Computed values

Hf1 O8 Si1 Ti2 (Cmm2, orthorhombic) by r2SCAN+D3(BJ) => calculated VBM–CBM gap 2.1 eV
Cs2 Sb1 (110) (Pnma, orthorhombic), 8.8 Å film by N12 (remark: doubtful: it includes the strain energy of another functional's geometry) => surface energy 0.2 J m-2
CoGeO3 (C2/c) by PBEsol => calculated highest occupied to lowest unoccupied eigenvalue gap 0.000 eV
C1 Mo1 N1 Ta1 (P-3m1, trigonal) by r2SCAN+rVV10 => electronic DOS in a window of about ±0.4 eV centered on the Fermi energy 0.279 states/eV per atom
B4 Cr1 Mo4 Ni3 (Aem2, orthorhombic) by HSE06 => electronic DOS in a window of about ±0.4 eV centered on the Fermi energy 0.437 states/eV per atom
Hf2 Pd1 Pt11 Sc2 (I4/mmm, tetragonal) by MACE-MPA-0 (machine-learned potential) => isotropic aggregate VS 2.384 km/s, θD from the mean sound velocity 312.9 K
Au2 Ca1 In2 (100) (I4/mmm, tetragonal), 6.5 Å film by rMS-RPBEl (remark: doubtful) => electronic DOS in a window of about ±0.2 eV centered on the Fermi energy 0.673 states/eV per atom
Zr4AgAu3Zn8 (Imm2) by PET-OMAD-S (machine-learned potential) => G_VRH 44.54 GPa, E_Hill 118.7 GPa, max. Γ phonon freq. (computed cell) 215.2 cm-1, ΔE_mix vs. Cmcm ZrAuZn2 and Cmcm ZrAgZn2 0.451 meV/atom, Poisson's ratio (Hill) 0.332, vL (polycrystal) 4.213 km/s
Co7 Ni5 Pd4 (Pmm2, orthorhombic) by PET-OMat-S (machine-learned potential) => ΔHf 0.1 eV/atom
Ag1 La1 Se3 Sr1 (Cmcm, orthorhombic), neutral selenium-site vacancy (5-fold site), 36-atom cell by r²SCAN => greatest distance moved by any host atom 0.876 Å
Al1 Pd2 Pt1 (P4/mmm, tetragonal) by MACE-MPA-0 (machine-learned potential) => bulk modulus 169 GPa
Ca1 Sc2 Zn9 (C2/m, monoclinic) by HSE06 => electronic DOS in a window of about ±0.4 eV centered on the Fermi energy 0.428 states/eV per atom
S2 Sc2 Se1 (100) (Immm, orthorhombic), 11.1 Å film by HSE06 => calculated VBM–CBM gap 2.1 eV
BiAlO3, (100) film, about 8 Å thick (on the ordered crystal's own axes) by HSE06 => calculated VBM–CBM gap 3.5 eV
Hf3B2Bi (P63/mmc) by r2SCAN+SOC (remark: doubtful) => electronic DOS in a window of about ±0.4 eV centered on the Fermi energy 0.365 states/eV per atom
Mn3FeCo4 (P4/mmm), neutral Co-on-Fe antisite, 32-atom cell by r2SCAN+rVV10 => electronic DOS in a window of about ±0.4 eV centered on the Fermi energy 0.594 states/eV per atom, spin polarisation near the Fermi level 56.47 %, net spin magnetization integrated over the cell 69.22 μB, highest spin moment of any atom 3.258 μB
ordered Ba0.5Sr0.5Te (R-3m, rhombohedral), neutral barium interstitial, 28-atom cell, from the pure elements by r2SCAN+rVV10 (remark: doubtful) => energy of formation 2.5 eV
Al1 B1 N2 (P3m1, trigonal), germanium at the boron position, 1 in 9 by PBEsol => substitution energy 2.5 eV
Ag1 Al1 Ga3 (10-10) (P63mc, hexagonal), 10.2 Å film by PBEsol => calculated VBM–CBM gap 0.0 eV
Ca1 Ir1 Sn1 (P31m, trigonal), neutral iridium-site vacancy (next to 3 Ca and 6 Sn), 27-atom cell, from the pure elements by HSE06 (remark: doubtful: it includes the strain energy of another functional's geometry) => energy of formation 2.0 eV
F4 O1 V2 (P-1, triclinic), tin at the vanadium position, 1 in 8 by HSE06 => calculated maximum bandgap in the neighbourhood of the Fermi energy 2.397 eV, calculated highest occupied to lowest unoccupied eigenvalue gap 2.397 eV, net spin magnetization integrated over the cell 13 μB, highest spin moment of any atom 1.648 μB
Y4HfN5 (I4/m) by PET-OMat-S (machine-learned potential) => cell volume per atom 14 Å³/atom
Y3ScBiTe3 (Amm2) by PBEsol => cell volume per atom 28 Å³/atom
As2 Ca1 Ni2 Y1 (P-3m1, trigonal), neutral arsenic-site vacancy, 24-atom cell, from the pure elements by LDA (remark: doubtful: it includes the strain energy of another functional's geometry) => energy of formation 4.4 eV